Calculated properties

At the LDA level, a (0 0 1)-oriented Nb1 Pt1 Si1 surface (space group Pnma) (11.0 Å film) shows a computed band gap Eg of 0.00 eV.
According to r²SCAN, the neutral tin vacancy (VSn) in Ge3 N8 Si1 Sn2 (space group Imm2) (28-atom cell) (remark: doubtful) has a largest local spin magnetic moment μ_spin of 0.557 μB.
At the r²SCAN level, Ba2 Pt1 Si1 (space group Amm2) shows a D(E) averaged from about 0.2 eV below to about 0.2 eV above EF of 0.493 states/eV per atom.
According to PET-OMat-S (machine-learned potential), Al2 Au6 Cu1 (space group Fmmm) has a formation enthalpy of -0.26 eV atom⁻¹.